Simulation summary

Pt4SrBa5 (C2/m, #12) / DFT-r2SCAN / electric field gradient Vzz at Sr 0.19 ×10²¹ V/m² / asymmetry parameter of the electric field gradient at Sr 0.78 / Sr quadrupolar coupling magnitude 1.37 MHz / maximum strontium nuclear quadrupole resonance (NQR) frequency 0.217 MHz
Ag2CdGeTe2Se2 (Fmm2) / r2SCAN+rVV10 / rms vibrational amplitude of Se in the a direction at 298 K 0.128 Å / rms displacement of Se along the b axis at 298 K 0.168 Å / √⟨u_c²⟩ of Se at 298 K 0.141 Å
PbI2/WSi2N4 vdW heterojunction / r2SCAN+rVV10 with HSE06 band edges / band offset CBM(PbI2) − CBM(WSi2N4) -1.373 eV
P2/c LuTaO4(010) with an I4/mmm Bi2O2Te(101) overlayer / r2SCAN+rVV10 / dipole-induced potential shift at the interface -0.27 eV
Zr2AuZn2 (P4/mbm) / DFT-r2SCAN / Au quadrupolar coupling magnitude 212 MHz / maximum gold nuclear quadrupole resonance (NQR) frequency 106 MHz
MgTa2O6 (P42/mnm), Ta vacancy / r2SCAN with HSE06 band edges / unpaired-electron count n_unp at a net charge of +1 2
NbO5As (P4/n, #85), tungsten replacing niobium / r2SCAN with HSE06 band edges (remark: further charges may be stable) / ZPL energy for hole capture by the -1 charge state 3.67 eV / Franck–Condon shift for hole capture at charge -1 1.75 eV / mean energy of the phonons coupled to hole capture by a centre of charge -1 58 meV / classical nonradiative hole-trapping barrier (defect charge -1 before capture) 0.52 eV / luminescence band maximum for radiative capture of a hole by the defect with charge -1 1.91 eV / emission FWHM at 300 K for hole capture in charge state -1 0.83 eV
Ca5P3F (P63/mcm, #193) / HSE06 + SOC / conductivity-to-relaxation-time ratio (undoped, a direction, 900 K) 0.0013 ×10¹⁸ per Ω m s / intrinsic σ/τ along c at 900 K 0.0036 ×10¹⁸ per Ω m s
Ru7W (P-6m2, #187), neutral vacant tungsten site, W-rich regime / DFT-r2SCAN / unrelaxed formation energy E_f 4.17 eV
YNi6Pd6 (Immm) / r2SCAN + SOC / magnetocrystalline anisotropy energy per unit volume 0.88 MJ/m³ / E_MCA 0.16 meV per magnetic atom / anisotropy field 5.8 T / magnetic hardness parameter κ 2.74 / upper bound on (BH)_max 29 kJ/m³
PdFeNi2O6 (R3, #146) / r2SCAN+U / root-mean-square displacement of Ni along one axis at 0 K 0.037 Å / root-mean-square displacement of Fe along one axis at 0 K 0.039 Å / root-mean-square displacement of Pd along one axis at 0 K 0.029 Å / root-mean-square displacement of O along one axis at 0 K 0.053 Å
HgI2/In2Se3-tet vdW heterojunction / r2SCAN+rVV10 with HSE06 band edges / band offset CBM(HgI2) − CBM(In2Se3-tet) 0.090 eV
Ga5CuO8 (F-43m, #216) / DFT-r2SCAN / Cu 3d orbital occupancy per atom 9.7
Tl3Ce3FeSe8 (R-3m) / r2SCAN+rVV10 / Ce 4f orbital occupancy per atom 1.1 / mean energy of the filled cerium 4f states measured from the Fermi level -0.50 eV
I-42d ZnSnP2(101)/I-42d CuInS2(101), lattice match 2 / r2SCAN+rVV10 (remark: this method missed its lab check) / band offset VBM(ZnSnP2) − VBM(CuInS2) 0.08 eV
Zn6PtMg2 (P-3m1, #164) / DFT-r2SCAN / electric field gradient Vzz at Pt -13.3 ×10²¹ V/m² / asymmetry parameter of the electric field gradient at Pt 0.00